{"compound": "Ga lattice diffusion in face-centred cubic Rh", "method": "r2SCAN", "remark": "this method missed its lab check", "E(substitutional Ga) − E(most stable Ga state there) [eV]": 0.00, "substitutional gallium–rhodium vacancy pair energy relative to the most stable gallium state there [eV]": 1.72}